First-principles data

Compound	Case	Theory	Remark	Bader atomic charge q(Hf) in the core-hole final state, hole charge counted [e]
monoclinic HfO2(-111) fluorinated to 18.3 F atoms/nm²	surface Hf atom (bonded to 6 F, and to N of the adsorbate; 0.2 Å below the adsorbate-free surface's top heavy atom) beside intact adsorbed HfCp(NMe2)3, coverage 0.76 per nm²	r2SCAN on r2SCAN+rVV10 geometries	the surface is metastable, as it has a lower form; a bond of the surface opens; less sure, as electrons probably drifted into a level that the hole pulls down	2.83